First-principles data

Crystal; Symmetry; Method; Lowest optical phonon at the zone centre (negative if imaginary) [cm⁻¹]
V2NP; P63/mmc; PET-OMAD-S (machine-learned potential); 135.9